{"formula": "β-Si3N4(0001) with 6.0 NH2 and 6.0 NH per nm²", "case": "Si atom (in Cl5H5HfN3Si2; bonded to 3 Cl and Si) of the adsorbed product of the step Hf-N-H* + Si2Cl6 → Hf-N-Si(SiCl3)Cl2* + HCl (earlier: HfCl4 binds at N-H and loses Cl as HCl, then NH3 replaces the grafted group's Cl with NH2, releasing HCl (three times); SiCl3 = trichlorosilyl), coverage 0.67 per nm²", "xc": "HSE06 ΔSCF on r²SCAN+rVV10 geometries", "remark": "its lab check passed, but had no case like this; the product may have lower forms", "core-level Si 2p3/2 binding energy (from the vacuum level of the adsorbate-free surface, calibrated to one measured line) [eV]": 106.06, "core-level Si 2p3/2 binding-energy shift (relative to the substrate's own line) [eV]": 1.38}
{"formula": "pristine (001) facet of C54-type TiSi2", "case": "surface Si atom (bonded to Si and Ti, and to N and Co of the adsorbate; 0.3 Å above the adsorbate-free surface's top heavy atom) beside reacted Co(CO)3(NO) (split into C3CoO3 (on Si and Ti), N (on Si and Ti) and O (on Si and Ti)), surface coverage 0.64 nm⁻²", "xc": "RPBE ΔSCF on r²SCAN+rVV10 geometries", "remark": "its lab check passed, but had no case like this; the thin slab distorts; the surface is metastable, as it has a lower form; other products may be lower", "core-level Si 2p3/2 binding energy (from the Fermi level, calibrated to one measured line) [eV]": 100.16, "core-level Si 2p3/2 binding-energy shift (relative to the substrate's own line) [eV]": 1.08}
{"formula": "bare, unpassivated (111) Cu2O", "case": "Si atom (in C8H21N2Si; bonded to H and 2 N, and to O of the surface) of reacted SiH2(NHtBu)2 (split into C8H21N2Si (on Cu and O) and OH (with O from the slab, with no bond to the surface)), surface coverage 0.81 nm⁻²", "xc": "HSE06 ΔSCF on r²SCAN+rVV10 geometries", "remark": "its lab check passed, but had no case like this; another termination may be more stable; the surface is metastable, as it has a lower form; includes a rearrangement of the slab; other products may be lower", "core-level Si 2p3/2 binding energy (from the vacuum level of the adsorbate-free surface, calibrated to one measured line) [eV]": 107.09}
{"formula": "bare Si(111), with adatoms and rest atoms (2×2)", "case": "surface Si atom (bonded to 3 Si, and to C of the adsorbate; 1.0 Å below the adsorbate-free surface's top heavy atom) beside intact adsorbed aniline, coverage 0.65 per nm²", "xc": "r²SCAN ΔSCF on r²SCAN+rVV10 geometries", "remark": "the real surface's full reconstruction is left out", "core-level Si 2p3/2 binding energy (from the vacuum level of the adsorbate-free surface, calibrated to one measured line) [eV]": 104.24, "core-level Si 2p3/2 binding-energy shift (relative to the substrate's own line) [eV]": 0.16, "initial-state part of the Si 2p3/2 shift (relative to the substrate's own line) [eV]": 0.07, "final-state (screening) part of the Si 2p3/2 shift (relative to the substrate's own line) [eV]": 0.09}